We ran LDA on Mg₂Ru₂P [#12] and found that its density of states within about 0.4 eV of the Fermi level is 0.361 states/eV per atom. We ran optB88-vdW on Mo substituting for Fe (next to 4 Fe, 3 Ni and 5 Pt) in Fe5Pt4Ni4 [P-1] (1 in 10) (remark: doubtful) and found that its density of states within about 0.4 eV of the Fermi level is 1.079 states/eV per atom, its spin polarisation near the Fermi level is -38.61 %, its net spin moment of the cell is 29.49 μB and its largest spin moment on one atom is 2.765 μB. We ran r²SCAN+SOC on the neutral point defect Y_Mg (4-fold site) in Mg₄YCu₂ [#166] (periodic cell with 28 atoms) and found that its density of states within about 0.4 eV of the Fermi level is 0.458 states/eV per atom. When the point defect Mg_In in Zr₆CoIn₂ [#189] (dopant: Mg, 25%) is calculated with LDA, the density of states within about 0.4 eV of the Fermi level is 1.171 states/eV per atom. When the point defect In_Al in YCuAl [#157] (1 out of 9) is calculated with TM, the density of states within about 0.4 eV of the Fermi level is 0.579 states/eV per atom. We ran vdW-DF2 on the neutral point defect Sc_Mo in ScMo₂Fe₉ [#166] (periodic cell with 36 atoms) and found that its density of states within about 0.4 eV of the Fermi level is 1.313 states/eV per atom, its spin polarisation near the Fermi level is -3.04 %, its net spin moment of the cell is 25.14 μB and its largest spin moment on one atom is 1.483 μB. We ran vdW-DF-C09 on Sb substituting for Sn in GeSi3C3Sn [Pm] (1 in 4) and found that its density of states within about 0.4 eV of the Fermi level is 0.103 states/eV per atom. We ran r2SCAN on a neutral Sc-on-Hf antisite in Sc4HfNi5 [P4/mmm] (40-atom cell) and found that its density of states within about 0.4 eV of the Fermi level is 0.687 states/eV per atom. We ran WC on Mg₂Y₃Sc [#123] and found that its density of states within about 0.4 eV of the Fermi level is 1.384 states/eV per atom. When the point defect Ru_Rh (next to 12 Rh) in Rh₃Pd [#123] (1 out of 24) is calculated with r²SCAN+SOC, the density of states within about 0.4 eV of the Fermi level is 1.367 states/eV per atom. When Sn substituting for Ga in Sc2Ir3Ga [P-3m1] (1 in 6) is calculated with r2SCAN, the density of states within about 0.4 eV of the Fermi level is 0.387 states/eV per atom. We ran TM on the neutral point defect V_Hf in ScHfCuGa [#216] (periodic cell with 32 atoms) and found that its density of states within about 0.4 eV of the Fermi level is 0.756 states/eV per atom, its spin polarisation near the Fermi level is 0.55 %, its net spin moment of the cell is 1.047 μB and its largest spin moment on one atom is 0.123 μB. When the point defect O_S (site 4 of 5) in ordered MoReS₂.₅Te₁.₅ [#6] (1 out of 10) is calculated with HSE06, the density of states within about 0.4 eV of the Fermi level is 0.327 states/eV per atom. We ran MS-B86bl on Sc substituting for Sb in rhombohedral Sb [R-3m] (1.85% Sc) (remark: doubtful: the k-mesh, or the interpolation on it, may be too coarse) and found that its density of states within about 0.4 eV of the Fermi level is 0.195 states/eV per atom. We ran HSE06 on the neutral point defect As_Nb (site 2 of 2) in Nb₄AlC₂As [#187] (periodic cell with 32 atoms) and found that its density of states within about 0.4 eV of the Fermi level is 0.313 states/eV per atom. When a neutral Sr vacancy (5-fold site) in SrRuO3 [C2221] (40-atom cell) is calculated with HSEsol, the density of states within about 0.4 eV of the Fermi level is 0.327 states/eV per atom.